Compound	Space group	System	Functional	Remark	Result
LaY2AlO6	R3	N substituting for O (next to 1 Al, 1 La and 2 Y), 16.7% N	PBE0@PBE	doubtful	calculated largest eigenvalue gap in the neighborhood of the Fermi level 2.905 eV
RuNiGe4	R-3m	(11-20) face, 8.1 Å film	r²SCAN	-	calculated bandgap energy 0.00 eV
1T-TiSSe	-	2D form, 2 layers	LDA	-	cleavage energy Ecl 0.37 J/m2
AuCd3	Pm-3m	Ga-on-Au substitution (GaAu), 1 in 8	GGA-PBEsol	-	density of states within about 0.4 eV of the Fermi energy 0.279 states/eV per atom